- tetragonal La$_{3}$Te$_{2}$S [I4/mmm]: WC (remark: doubtful: the cell and its end members may not have kept one structure) mixing enthalpy with respect to Fm$\bar{3}$m LaTe and Fm$\bar{3}$m LaS 65.00 meV per atom